Calculated properties

Y$_2$Al$_3$BN$_6$ (P3m1, #156) by PBE -> E$_{form}$ -0.95 eV/atom
Hg$_2$AsF (R3m, #160) by PBE -> E$_{form}$ -0.41 eV/atom
B1 niobium(IV) carbide by PBE -> E$_{form}$ -0.62 eV/atom; vs experiment: formation enthalpy = -139.8 kJ/mol, or -0.7245 eV/atom (NaCl type)
caesium nickel chloride (P6$_3$/mmc, #194) by r2SCAN -> E$_{form}$ -1.60 eV/atom
AlB2-type ThNi$_2$ by PET-OMat-S (machine-learned potential) -> E$_{form}$ -0.43 eV/atom
half-Heusler ScNiSb by r2SCAN -> E$_{form}$ -0.99 eV/atom
CsYGa$_4$H$_4$ (P2/m, #10) by PET-OMat-S (machine-learned potential) -> E$_{form}$ -0.21 eV/atom
AlB$_3$N$_4$ (Pmm2, #25) by PET-MAD-S 1.6 (machine-learned potential) (remark: doubtful: it includes the strain energy of another functional's geometry) -> E$_{form}$ -0.98 eV/atom